Computed values

r²SCAN+rVV10 predicts that SiAsS (space group P$\bar{1}$) (temp. 600 K) has a frequency below which heat is carried in 100 nm grains (50%) of 65 cm-1 and a frequency below which heat is carried in 100 nm grains (90%) of 181 cm-1.
HSE06+SOC predicts that electrons in Nb2O5 (space group P21/m) has a Seebeck coefficient at 600 K (doping 1e+18 per cm³) of -684 μV/K, a Seebeck coefficient at 600 K (doping 1e+19 per cm³) of -486 μV/K, a Seebeck coefficient at 600 K (doping 1e+20 per cm³) of -289 μV/K and a Seebeck coefficient at 600 K (doping 1e+21 per cm³) of -106 μV/K.